{"formula": "fluorinated rutile SnO2(110), with 9.3 F per nm²", "case": "top Sn atom (originally bonded to 5 O and 1 F) carrying 3 Cl (the surface has 3 F fewer), 1.29 nm² cell", "xc": "r²SCAN+rVV10", "remark": "a state may be metastable; sensitive to the slab's thickness", "Bader partial charge on the tin atom [e]": 2.25, "total Bader charge of the ligands [e]": -1.49, "Δz(Sn), outward positive [Å]": 2.14, "shortest Sn–surface bond length [Å]": 2.06, "number of surface bonds retained by the Sn atom": 2}
{"formula": "(001) facet of SnF₄", "case": "top Sn atom (originally bonded to 6 F) carrying 1 hfac (the surface has 1 F fewer), 1.65 nm² cell", "xc": "r²SCAN+rVV10", "Bader partial charge on the tin atom [e]": 2.82, "total Bader charge of the ligands [e]": -0.57, "Δz(Sn), outward positive [Å]": 0.22, "shortest Sn–surface bond length [Å]": 2.07, "number of surface bonds retained by the Sn atom": 4}
{"formula": "AlSb", "sg": "F4̄3m, cubic", "case": "substitutional Sn on the Sb site (SnSb)", "xc": "r²SCAN+rVV10", "net atomic charge of Sn from Bader analysis, defect charge state -1 [e]": -1.95}
{"formula": "Sn_Mo-V_S defect pair in a free-standing 2H-MoS₂ monolayer", "xc": "HSE", "remark": "such sites, shapes and spins missed their lab check", "Bader (QTAIM) charge of the Sn atom, q = -1 [e]": 1.21, "total spin moment, charge state -2 [μB]": 0.0, "Sn–S bond length to the nearest neighbor (q = -2) [Å]": 2.56, "Bader (QTAIM) charge of the Sn atom, q = -2 [e]": 1.24}